First-principles data

crystal; space group; system; method; remark; result
SrPdF6; Fm-3m; +1% biaxial strain in the (001) plane; mBEEF; -; "E_strained − E_unstrained 1.266 meV per atom; average in-plane normal stress (+ tensile, − compressive) 1.300 GPa"
tau-MnAl; P4/mmm; -1.6% biaxial strain in the (110) plane; HSE03; doubtful; "E_strained − E_unstrained 5.017 meV per atom; average in-plane normal stress (+ tensile, − compressive) -3.299 GPa"
ordered CuScS0.5Te1.5; C2, monoclinic; biaxial ε_∥ = +0.5%, (100) plane; LDA; -; "E_strained − E_unstrained 0.340 meV per atom; average in-plane normal stress (+ tensile, − compressive) 0.502 GPa"
CsRbNaAlH6; F-43m, cubic; (001) biaxial strain, ε_∥ = +1%, ε_⊥ = 0; SCAN; -; "E_strained − E_unstrained 0.172 meV per atom; average in-plane normal stress (+ tensile, − compressive) 0.610 GPa"
Sr2Ag2AsPO8; Amm2, orthorhombic; ε_[010] = -2%, uniaxial; GGA-PBEsol; -; "E_strained − E_unstrained 1.754 meV per atom; uniaxial stress (+ tensile, − compressive) -1.927 GPa"
Mg5ZnO6; R32, rhombohedral; biaxial ε_∥ = -0.5%, (0001) plane; PET-OMat-S (machine-learned potential); -; "E_strained − E_unstrained 0.435 meV per atom; average in-plane normal stress (+ tensile, − compressive) -1.226 GPa"
rutile tin dioxide; P4_2/mnm, tetragonal; biaxial ε_∥ = +2%, (100) plane; r²SCAN; -; "E_strained − E_unstrained 8.526 meV per atom; average in-plane normal stress (+ tensile, − compressive) 5.609 GPa"
alpha-PbO2-type germanium dioxide; -; [001], [010] shear strain component = +1.8%; rigid-ion Morse (force field); -; "E_strained − E_unstrained 1.177 meV per atom; shear stress 2.218 GPa"
BaLaTe2; R-3m; +1% biaxial strain in the (0001) plane; SevenNet-0 (machine-learned potential); -; "E_strained − E_unstrained 0.854 meV per atom; average in-plane normal stress (+ tensile, − compressive) 0.356 GPa"
K2TlCl3; Immm, orthorhombic; (100) biaxial strain, ε_∥ = +1.5%, ε_⊥ = 0; SevenNet-0 (machine-learned potential); -; "E_strained − E_unstrained 1.669 meV per atom; average in-plane normal stress (+ tensile, − compressive) 0.527 GPa"
ordered Ge0.125Si0.875; P-43m, cubic; uniaxial ε_[111] = +2.4%, ε_⊥ = 0; r²SCAN; -; "E_strained − E_unstrained 7.124 meV per atom; uniaxial stress (+ tensile, − compressive) 4.626 GPa"
LiYCl4; C2/m, monoclinic; ε_[010] = +1%, uniaxial; r2SCAN+D3(BJ); -; "E_strained − E_unstrained 0.387 meV per atom; uniaxial stress (+ tensile, − compressive) 0.496 GPa"
CaZrIr2; P4/mmm; -4.5% biaxial strain in the (001) plane; GGA-PBEsol; -; "E_strained − E_unstrained 56.26 meV per atom; average in-plane normal stress (+ tensile, − compressive) -10.78 GPa"
ordered Ga0.5Al0.5P; P3m1, trigonal; ε_[11-20] = +1%, uniaxial; MACE-MPA-0 (machine-learned potential); -; "E_strained − E_unstrained 0.737 meV per atom; uniaxial stress (+ tensile, − compressive) 1.124 GPa"
Sr2OI2; Ibam, orthorhombic; biaxial ε_∥ = +2%, (100) plane; r²SCAN; -; "E_strained − E_unstrained 3.064 meV per atom; average in-plane normal stress (+ tensile, − compressive) 0.759 GPa"
4H-silicon carbide; -; (0001) biaxial strain, ε_∥ = -3.6%, ε_⊥ = 0; PET-OMat-S (machine-learned potential); -; "E_strained − E_unstrained 54.28 meV per atom; average in-plane normal stress (+ tensile, − compressive) -24.74 GPa"
Al2NP; R3m, rhombohedral; biaxial ε_∥ = -3.6%, (0001) plane; vdW-DF-C09; -; "E_strained − E_unstrained 24.88 meV per atom; average in-plane normal stress (+ tensile, − compressive) -7.074 GPa"
wolframite-type scandium niobate; -; ε_[001] = -1%, uniaxial; r²SCAN; -; "E_strained − E_unstrained 0.788 meV per atom; uniaxial stress (+ tensile, − compressive) -2.168 GPa"
Ruddlesden-Popper Ba2SnO4; I4/mmm; +1.5% shear strain between [001] and [100]; LDA; -; "E_strained − E_unstrained 0.543 meV per atom; shear stress 0.720 GPa"
Ta3Nb3As3Sb2P; C2, monoclinic; biaxial ε_∥ = -1.5%, (001) plane; BEEF-vdW; -; "E_strained − E_unstrained 9.959 meV per atom; average in-plane normal stress (+ tensile, − compressive) -5.713 GPa"
BaTiP2S8; P-3; +4.5% biaxial strain in the (0001) plane, other dimensions held; PET-OMat-S+D3(BJ) (machine-learned potential); -; "E_strained − E_unstrained 24.12 meV per atom; average in-plane normal stress (+ tensile, − compressive) 3.572 GPa"
Al3NPAs; P3m1, trigonal; biaxial ε_∥ = +0.5%, (11-20) plane; GGA-PBEsol; -; "E_strained − E_unstrained 0.400 meV per atom; average in-plane normal stress (+ tensile, − compressive) 0.830 GPa"
Ta3Pd2; I4/mmm, tetragonal; biaxial ε_∥ = -1%, (001) plane; EAM (force field); -; "E_strained − E_unstrained 1.241 meV per atom; average in-plane normal stress (+ tensile, − compressive) -1.131 GPa"
HfSe2 (hafnium diselenide); R-3m, rhombohedral; biaxial ε_∥ = -3%, (0001) plane; LDA; -; "E_strained − E_unstrained 16.64 meV per atom; average in-plane normal stress (+ tensile, − compressive) -4.036 GPa"